PBEsol predicts that CuSnBiTe3 (space group P21/m) has a minimum optical phonon frequency ω_min at the Γ point (imaginary modes negative) of 21.86 cm-1.

HSE06 gives orthorhombic BaPb4Te4S (space group Immm) a mean atomic volume of 34.4 Å^3/atom.